Q: What does PBEsol on r2SCAN+rVV10 geometries give for a free-standing (011) slab of monoclinic (P21/c) HfO2 with 8 cation layers (NH substituted for O on both faces, 3 per face per 37 Å² cell) (remark: not checked against measurements)?
A: The γ_surf (mean of both faces, relative to the crystal and free NH3 and H2O at 0 K) is 2.72 J/m^2, the relative energy (references: monoclinic P21/c bulk, free NH3 and free H2O, 0 K) is 790.7 meV per cation and the surface functionalization energy per O replaced by NH (from the bare film, reactant NH3, byproduct H2O, negative if downhill) is 0.841 eV.

Q: What does r2SCAN+rVV10 give for a free-standing (-111) slab of monoclinic (P21/c) ZrO2 with 2 cation layers (O → 2 F substitution, 4 per 44 Å² on each side) (remark: not checked against measurements; it may have no barrier to the lower form; only metastable)?
A: The γ_surf (mean of both faces, relative to the crystal and free HF and H2O at 0 K) is -1.05 J/m^2, the relative energy (references: monoclinic P21/c bulk, free HF and free H2O, 0 K) is -724.1 meV per cation, the ΔE per O → 2 F exchange vs. the bare slab (HF in, H2O out, negative if favorable) is -1.639 eV, the relative energy (vs. this slab's lowest-energy structure found) is 70 meV per cation, the absolute electrostatic potential energy difference between the vacuum regions on either side of the slab is 0.06 eV and the shift in bulk-based ionization potential from the bare-slab value (averaged over both surfaces) is 2.78 eV.

Q: What does r2SCAN+rVV10 give for a free-standing (112) film of 12 cation layers cut from tetragonal (P42/nmc) Hf0.5Zr0.5O2 (indexed on a 3.6 × 3.6 × 5.2 Å cell, Hf and Zr in alternate planes, bare) (remark: not checked against measurements; it may have no barrier to the lower form; only metastable)?
A: The γ_surf (mean of both faces) is 1.94 J/m^2, the ΔE vs. bulk monoclinic (P21/c) is 464.2 meV per cation, the relative energy (vs. this slab's lowest-energy structure found) is 48 meV per cation and the absolute electrostatic potential energy difference between the vacuum regions on either side of the slab is 0.00 eV.